{"formula": "NaV₆O₁₅", "sg": "P-1", "xc": "DFT (r2SCAN)", "remark": "the magnetic order is undecided", "max. atomic moment [μ_B]": 0.19, "magnetization [T]": 0.04, "spin polarization ratio at the Fermi energy (absolute value) [%]": 100, "E(lowest non-FM order) − E(FM) [meV per magnetic atom]": 0.0}
{"formula": "Be₂GeTe₄(001) surface", "sg": "I-42m", "xc": "r²SCAN+rVV10", "E_surf [J/m²]": 0.53}